C (space group Fd-3m), interstitial Ti, neutral, 1e20 defects/cm³ by PBEsol (partly with r²SCAN force constants) + T-matrix and Boltzmann transport (remark: the same calculation in r2SCAN missed its lab check; from a small supercell, whose images affect the defect strongly) => avg. phonon-defect scattering rate (ΔIFC only, f = 4 THz) 0.45 ns⁻¹, avg. phonon-defect scattering rate (ΔIFC only, f = 6 THz) 2.4 ns⁻¹, avg. phonon-defect scattering rate (ΔIFC only, f = 8 THz) 8.6 ns⁻¹, avg. phonon-defect scattering rate (ΔIFC only, f = 12 THz) 67 ns⁻¹, avg. phonon-defect scattering rate (ΔIFC only, f = 16 THz) 220 ns⁻¹, avg. phonon-defect scattering rate (ΔIFC only, f = 24 THz) 230 ns⁻¹
4H-SiC (space group P63mc), Ir on Si's site, 4H polytype, hexagonal (h) Si site, charge +1, no free-carrier scattering, 1e20 defects/cm³ by HSE06 (partly with r²SCAN force constants) + T-matrix and Boltzmann transport (remark: the same calculation in r2SCAN missed its lab check on dopants that give free carriers; the defect's scattering is probably a little low; from a small supercell, whose images affect the defect strongly) => avg. phonon-defect scattering rate (ΔIFC only, f = 2 THz) 0.043 ns⁻¹, avg. phonon-defect scattering rate (ΔIFC only, f = 3 THz) 0.24 ns⁻¹, avg. phonon-defect scattering rate (ΔIFC only, f = 4 THz) 0.87 ns⁻¹, avg. phonon-defect scattering rate (ΔIFC only, f = 6 THz) 9.3 ns⁻¹, avg. phonon-defect scattering rate (ΔIFC only, f = 8 THz) 100 ns⁻¹, avg. phonon-defect scattering rate (ΔIFC only, f = 12 THz) 53 ns⁻¹